Simulation summary

PtReTe4 (P2/m)
functional: rev-vdW-DF2
average nearest-neighbor distance at the 3-coordinate Te site: 2.710 angstrom